Within LDA, the rutile MgF₂(001) surface (t_film = 7.5 Å) is found to have an electron affinity of 2.01 eV. Within PBEsol, the ordered Ge₀.₅Si₀.₅O₂(110) surface in C222₁ (t_film = 5.0 Å) is found to have an ionization energy of 8.48 eV. Within BLYP, the ZrTi₂N₃(101̄0) surface in P3̄m1 (t_film = 10.6 Å) is found to have a density of states within about 0.2 eV of the Fermi level of 0.497 states/eV per atom. A sheet of WMoSe4 in Pmma (2 layers) was studied in LDA, where its electron affinity equals 4.19 eV. In experiments on Ta2O5 (phase not stated), the electron affinity is 3.3 eV. Within PBE, the Ta₂O₅(100) surface in Pmmn (t_film = 9.6 Å) is found to have an electron affinity of 3.69 eV. Within r²SCAN, the Sc₂Ta₂GaAs(110) surface in F222 (t_film = 6.8 Å) is found to have a density of states within about 0.2 eV of the Fermi level of 0.649 states/eV per atom. Within r2SCAN+D3(BJ), SnPt₂S₆ in C2/m (remark: doubtful) is found to have an electron effective mass of 0.64 electron masses. Within PBE+D3, the MgHgZn₃S₅(112̄0) surface in R3m (t_film = 5.8 Å) is found to have an electron affinity of 3.44 eV. the half-Heusler MnNiAs(110) surface (t_film = 10.0 Å) was studied in PBE, where its magnetic moment equals 1.33 μB per atom. The (11-20) surface of SnGe2Se2Te in P3m1 (8.3 Å film) was studied in HSEsol, where its computed band gap equals 1.18 eV. Within PW91, the (11-20) surface of SnGe4C in P3m1 (5.8 Å film) is found to have a density of states within about 0.2 eV of the Fermi level of 0.214 states/eV per atom. A neutral Y-on-Al antisite in LaYAl2O6 in R32 (40-atom cell, from the pure elements) was studied in PBE, where its formation energy equals 1.25 eV. Within PBE, Ag substituting for Pt in Ir3Pt in Cmmm (1 in 8) is found to have a density of states within about 0.4 eV of the Fermi level of 1.220 states/eV per atom. Neutral In on the Al site (In_Al) in ScIn₂AlO₆ in R3 (40-atom simulation cell, with respect to the elemental phases) was studied in PBEsol (remark: doubtful), where its formation energy equals 4.15 eV. Within LDA, Ga-site Ge (Ge_Ga) in a sheet of ordered In₀.₅Ga₀.₅Te (x_Ge = 11.1%) (remark: doubtful) is found to have a net spin moment of the cell of 0.183 μB and a largest spin moment on one atom of 0.019 μB. the SrLi₄CTe(112̄0) surface in R3m (t_film = 10.6 Å) was studied in HSE06 (remark: doubtful: the cells may differ in a second way, such as a distortion that only some of them made, so their differences needn't come from the stated change), where its computed smallest direct gap equals 0.510 eV. Measurements on Al2O3 (phase not stated) find a mean surface energy of 0.9 J/m². Within LDA, the theta-Al₂O₃(001) surface (t_film = 10.9 Å) (remark: doubtful: it includes the strain energy of another functional's geometry) is found to have a surface energy of 2.17 J/m². Al-site In (In_Al) in Y₂AlSi₂ in Immm (x_In = 25%) was studied in PW91, where its density of states within about 0.4 eV of the Fermi level equals 0.421 states/eV per atom. Within PBEsol, CdSnP₂ in R3m is found to have a lattice constant a of 4.167 Å and a lattice constant c of 20.20 Å. the Ir₃Rh(010) surface in C2/m (t_film = 5.4 Å) was studied in PET-OMAD-S (machine-learned potential), where its surface energy equals 3.22 J/m². Within PBEsol, Y₄BiSbS₃ in P6̄m2 is found to have a volume of 26.9 Å³ per atom. Mn₂ZnAl in P4/mmm was studied in PBEsol, where its lattice constant a equals 2.711 Å, its lattice constant c equals 6.947 Å, its density equals 6.579 g/cm³, its mean distance to the nearest neighbour equals 2.587 Å and its shortest distance between two atoms equals 2.587 Å. Experiment gives bulk PbTe (Fm-3m) a band gap of 0.32 eV (direct). A (001)-oriented surface of altaite (PbTe) (t_film = 19.3 Å) was studied in HSE06@PBE, where its computed band gap equals 1.34 eV. Within r2SCAN+rVV10, the (11-20) surface of CoNiSi4 in R-3m (7.5 Å film) (remark: doubtful: it includes the strain energy of another functional's geometry) is found to have a surface energy of 1.95 J/m².